Calculated properties

a free-standing (101) film of 4 cation layers cut from polar orthorhombic (Pca21) Hf0.5Zr0.5O2, polar axis c, Hf and Zr in alternate planes, 1×2 cell, with 1 × (O²⁻ added on the positive face and O²⁻ taken off on the negative face) per 74 Å² cell by r2SCAN+rVV10 (remark: not checked against measurements; it may have no barrier to the lower form; only metastable; the k-mesh can miss a band edge) → E_ea relative to the bulk conduction-band edge (positively polarised face) 2.22 eV, bulk-referenced electron affinity (negative polarization face) 2.04 eV
slab model of the tetragonal ZrO2 (110) surface (P42/nmc, free-standing, 2 cation layers), hkl in the 3.6 × 3.6 × 5.2 Å cell setting, 2 H2O/26 Å² adsorbed on each face by r2SCAN+rVV10 (remark: not checked against measurements; sensitive to the arrangement of H; the k-mesh can miss a band edge) → electron affinity measured from the bulk E_C to the mean of the two surface vacuum levels 1.46 eV
slab model of the monoclinic HfO2 (010) surface (P21/c, free-standing, 8 cation layers), uncovered surfaces by one-shot HSE06 on r2SCAN+rVV10 orbitals and geometries (remark: not checked against measurements; the k-mesh can miss a band edge) → electron affinity measured from the bulk E_C to the mean of the two surface vacuum levels 3.24 eV
free-standing TiO2 in the rutile structure (P42/mnm, (110) slab, thickness = 3 cation layers), uncovered surfaces by one-shot HSE06 on r2SCAN+rVV10 orbitals and geometries (remark: not checked against measurements; one-shot gaps come out too wide in this compound; the k-mesh can miss a band edge) → electron affinity measured from the bulk E_C to the mean of the two surface vacuum levels 4.53 eV